Simulation summary

crystal, space group, system, functional, remark, result
InAl4P5, R3m, -2% uniaxial strain along [0001], PBEsol, -, direction-averaged hole mass m_h (harmonic mean) 0.367 m_e; E_strained − E_unstrained 3.685 meV per atom; applied uniaxial stress (σ > 0 for tension) -2.720 GPa
PbS (lead sulfide), -, nanosheet, GLLB-SC, -, direction-averaged hole mass m_h (harmonic mean) 0.191 m_e
monoclinic AlGa3PAs3, Cm, +0.8% biaxial strain in the (010) plane, PBEsol+D3, -, direction-averaged hole mass m_h (harmonic mean) 0.150 m_e
trigonal SnMg4SiO8, P3m1, -, LDA, -, direction-averaged hole mass m_h (harmonic mean) 3.274 m_e
hexagonal LuPO4 (lutetium phosphate), P6_222, on the lattice of CePO4, TPSS, -, direction-averaged hole mass m_h (harmonic mean) 3.503 m_e
PbTiO2S, P4/mmm, -, MS2, -, direction-averaged hole mass m_h (harmonic mean) 0.138 m_e
K2CaC2O6, R-3m, -3% biaxial strain in the (0001) plane, PBE+D4, -, direction-averaged hole mass m_h (harmonic mean) 2.083 m_e
tetragonal Ti2PbSnO6, P4mm, -, PBEsol, -, direction-averaged hole mass m_h (harmonic mean) 0.567 m_e
orthorhombic Zr2SrBaO6, Cmmm, -, r²SCAN, doubtful, direction-averaged hole mass m_h (harmonic mean) 1.267 m_e
monoclinic ZrGeSiO6, P2, -, PBEsol, doubtful, direction-averaged hole mass m_h (harmonic mean) 2.601 m_e
HgBe4Te5, I-4, -, r²SCAN, -, direction-averaged hole mass m_h (harmonic mean) 0.296 m_e
cubic BaTiO3, Pm-3m, -4.5% biaxial strain in the (001) plane, PBE, doubtful, direction-averaged hole mass m_h (harmonic mean) 1.171 m_e